Calculated properties

At the r²SCAN+rVV10 level, orthorhombic I<sub>2</sub>O<sub>3</sub> (Cmcm) shows a density ρ of 5.19 g/cm³, an E<sub>hull</sub> (compound itself excluded from the hull) of 255 meV per atom and an E<sub>coh</sub> per atom of 2.28 eV per atom.
According to r²SCAN, tetragonal Cs<sub>2</sub>CaCl<sub>4</sub> (I4/mmm) has a density ρ of 2.97 g/cm³, an E<sub>hull</sub> (compound itself excluded from the hull) of -2 meV per atom and an E<sub>coh</sub> per atom of 3.76 eV per atom.
At the r²SCAN+rVV10 level, TiNiAs (Pnma) shows a density ρ of 7.45 g/cm³, an E<sub>hull</sub> (compound itself excluded from the hull) of -45 meV per atom, an E<sub>coh</sub> per atom of 5.15 eV per atom and a D(E<sub>F</sub>) of 0.64 per eV per atom.
According to r²SCAN, tetragonal MnCuAl (I4mm) has a density ρ of 5.95 g/cm³, an E<sub>hull</sub> (compound itself excluded from the hull) of 77 meV per atom, an E<sub>coh</sub> per atom of 3.75 eV per atom and a D(E<sub>F</sub>) of 0.46 per eV per atom.
At the r²SCAN level, monoclinic TlCu<sub>3</sub>Ga<sub>4</sub>O<sub>12</sub> (C2/m) shows a density ρ of 6.25 g/cm³, an E<sub>hull</sub> (compound itself excluded from the hull) of 60 meV per atom and an E<sub>coh</sub> per atom of 4.28 eV per atom.
According to r²SCAN, Ti2W3C5 (P-6m2) (no spin) has a density ρ of 11.56 g/cm³, an E<sub>coh</sub> per atom of 7.66 eV per atom and a D(E<sub>F</sub>) of 0.119 per eV per atom.
According to r²SCAN, SrBiF6 (C222) has a density ρ of 5.69 g/cm³ and an E<sub>coh</sub> per atom of 4.16 eV per atom.
According to HSE06, Lu2BiO2 (I4/mmm) has a density ρ of 10.21 g/cm³.
At the r²SCAN+rVV10 level, cubic SbXeBr<sub>3</sub> (I2<sub>1</sub>3) shows a density ρ of 4.12 g/cm³, an E<sub>hull</sub> (compound itself excluded from the hull) of 8 meV per atom and an E<sub>coh</sub> per atom of 2.00 eV per atom.
At the r²SCAN level, double perovskite La<sub>2</sub>MnTiO<sub>6</sub> shows a density ρ of 6.24 g/cm³, an E<sub>hull</sub> (compound itself excluded from the hull) of -19 meV per atom and an E<sub>coh</sub> per atom of 6.62 eV per atom.
According to PBE, CsMgBr3 (P63/mmc) has a density ρ of 3.75 g/cm³, an E<sub>hull</sub> (compound itself excluded from the hull) of -20 meV per atom and an E<sub>coh</sub> per atom of 2.94 eV per atom.
At the r²SCAN level, Ti3AuN (Pm-3m) shows a density ρ of 8.44 g/cm³, an E<sub>hull</sub> (compound itself excluded from the hull) of -72 meV per atom, an E<sub>coh</sub> per atom of 5.59 eV per atom and a D(E<sub>F</sub>) of 0.84 per eV per atom.
According to r²SCAN+rVV10, Li2PtO4H4(OH)2 (C2) has a density ρ of 4.96 g/cm³, an E<sub>hull</sub> (compound itself excluded from the hull) of 75 meV per atom and an E<sub>coh</sub> per atom of 3.89 eV per atom.
At the r²SCAN level, tetragonal NpRh<sub>2</sub>Ge<sub>2</sub> (I4/mmm) shows a density ρ of 10.91 g/cm³, an E<sub>hull</sub> (compound itself excluded from the hull) of -68 meV per atom, an E<sub>coh</sub> per atom of 5.43 eV per atom and a D(E<sub>F</sub>) of 0.45 per eV per atom.
At the r²SCAN level, antiperovskite Mn<sub>3</sub>GaC (spin polarization neglected) shows a density ρ of 7.76 g/cm³, an E<sub>coh</sub> per atom of 3.77 eV per atom and a D(E<sub>F</sub>) of 1.60 per eV per atom.
According to r²SCAN, tetragonal CsBrF (I4/mmm) has a density ρ of 4.16 g/cm³, an E<sub>hull</sub> (compound itself excluded from the hull) of -18 meV per atom and an E<sub>coh</sub> per atom of 2.93 eV per atom.